Calculated properties

DFT-r2SCAN gives half-Heusler HfPtGe (uniaxial [001] strain of +2.4%, laterally clamped) a harmonic mean of the directional hole effective masses of 0.287 mₑ, a strain energy per atom of 7.577 meV/atom and a uniaxial stress (+ tensile, − compressive) of 5.180 GPa.